Calculated properties

gaseous NiF(acac) (name: (acetylacetonato)fluoronickel) was studied in G0W0@ωB97X-D3(BJ)//ωB97X-D3(BJ) (remark: not checked against measurements), where its binding energy of occupied level 43, counted from the highest, with levels of like energy grouped equals 33.5 eV.
An O atom (neighbours Ga at 1.84 Å (which has 3 O), Ga at 1.84 Å (4 O), Ga at 1.92 Å (5 O); 3.07 Å from the defect) at an O vacancy (charge +1; the missing O was bonded to 2 Ga and 1 Zn; nearest metals Ga at 1.6 Å, Ga at 2.0 Å, Zn at 2.4 Å, Zn at 3.1 Å and Zn at 3.2 Å) in amorphous Ga-Zn oxide (Ga:Zn = 1:1) was studied in r²SCAN (remark: a learned potential made the glass; this form is never the stable one in HSE06), where its s-channel spin population in the atom's projector augmented-wave sphere equals 0.005 electrons and its p spin population ρp inside the atom's PAW sphere equals 0.059 electrons.